First-principles data

We ran HISS on S on O's site near the interface of amorphous HfO2 on monolayer MoS2 (1.4 Å into the amorphous HfO2 from interface 2, at a site bonded to 3 Hf) (remark: one site in one model; a metastable level in HSE06; a nearby site is lower; a lower state of another sort isn't counted; includes a wider rearrangement of the stack; the same calculation in HSE06 missed its lab check) and found that its thermodynamic charge transition level ε(+3/+2) relative to the valence band maximum of monolayer MoS2 is 0.33 eV.